Compound, Symmetry, Functional, Energy of formation [eV/atom], lab value
magnesite (MgCO3), R-3c, SCAN, -2.26, "formation enthalpy -1095.8 kJ/mol (magnesite, 298.15 K)"